The recoil ejection of HfCl from the surface of rearranged form of bare monoclinic HfO2(001), then modified (added HCl: 2.8 per nm²) (simulated at 0 K in a 1.06 nm² cell, one trajectory: HfCl (5 Hf-O bonds to the surface, Hf 2.05 Å below the highest atom) kicked as a whole along the outward normal with 17.85 eV, the departing fragment being the kicked atoms plus any ligands held on them, less any that have broken away) was studied in r2SCAN molecular dynamics, where its greatest force pulling the departing fragment back equals 5.44 eV/Å and its fragment rise at F_max equals 2.75 angstrom.